First-principles data

LiZn<sub>2</sub>Ge [F-43m] | r2SCAN meta-GGA | magnetization M 0.0 μB/atom
Y<sub>4</sub>BiPdTe<sub>3</sub> [R3m] | r2SCAN+rVV10 | magnetization M 0.0 μB/atom